When Fe<sub>3</sub>Co<sub>4</sub> (R3m) is calculated with SOGGA, the average DOS within approximately ±0.4 eV of the Fermi level is 1.053 states/eV per atom, the spin polarization near E<sub>F</sub> is -62.66 % and the maximum spin magnetic moment on a single atom is 2.612 μB.
When a neutral Pt vacancy defect (Vac<sub>Pt</sub>) (next to 7 Al and 1 Ni) in Pt<sub>3</sub>NiCuAl<sub>7</sub> (Amm2) (24-atom supercell) is calculated with optB88-vdW, the average DOS within approximately ±0.4 eV of the Fermi level is 0.407 states/eV per atom.
We ran optB88-vdW on Ag substituting for Po (Ag<sub>Po</sub>) in Hg<sub>2</sub>PoTe (P4/mmm) (1 out of 8) and found that its average DOS within approximately ±0.4 eV of the Fermi level is 0.526 states/eV per atom.
We ran r²SCAN+SOC on a neutral Ga-on-Al antisite (site 2 of 2) in Ga2Al2AsSb3 (P3m1) (32-atom cell) and found that its average DOS within approximately ±0.4 eV of the Fermi level is 0.034 states/eV per atom.
We ran r²SCAN on Ga substituting for Ge in Mn6Ge2P (P-62m) (1 in 6) and found that its average DOS within approximately ±0.4 eV of the Fermi level is 0.511 states/eV per atom, its spin polarization near E<sub>F</sub> is -37.48 %, its cell spin magnetic moment is 51.17 μB and its maximum spin magnetic moment on a single atom is 3.217 μB.
We ran HSE06 on Cu substituting for Ru (Cu<sub>Ru</sub>) (site 3 of 3) in Ca<sub>2</sub>Ru<sub>3</sub>CoB<sub>4</sub> (P-4m2) (1 out of 12) and found that its average DOS within approximately ±0.4 eV of the Fermi level is 0.307 states/eV per atom.
We ran PBEsol on a neutral O vacancy defect (Vac<sub>O</sub>) in Ti<sub>3</sub>PtO (I4/mcm) (40-atom supercell) and found that its average DOS within approximately ±0.4 eV of the Fermi level is 0.999 states/eV per atom.
When In<sub>3</sub>AlN<sub>2</sub>As<sub>2</sub> (Pm) is calculated with GAM, the average DOS within approximately ±0.4 eV of the Fermi level is 0.110 states/eV per atom.
We ran LDA on Sr4Bi2Sb (I-42d) and found that its average DOS within approximately ±0.4 eV of the Fermi level is 0.755 states/eV per atom.
When a substitutional Ir impurity (Ir<sub>Ni</sub>) in hcp Ni (P6<sub>3</sub>/mmc) (1 out of 36) is calculated with r²SCAN, the average DOS within approximately ±0.4 eV of the Fermi level is 1.371 states/eV per atom, the spin polarization near E<sub>F</sub> is -76.53 % and the maximum spin magnetic moment on a single atom is 0.815 μB.
We ran LDA on Pd substituting for Si (Pd<sub>Si</sub>) in Fe<sub>2</sub>Si (P-3m1) (1 out of 12) and found that its average DOS within approximately ±0.4 eV of the Fermi level is 0.882 states/eV per atom, its spin polarization near E<sub>F</sub> is 7.65 %, its cell spin magnetic moment is 24.97 μB and its maximum spin magnetic moment on a single atom is 2.399 μB.
We ran vdW-DF on Sr substituting for Ba in BaPt2Ga2 (I4/mmm) (1 in 5) and found that its average DOS within approximately ±0.4 eV of the Fermi level is 0.510 states/eV per atom.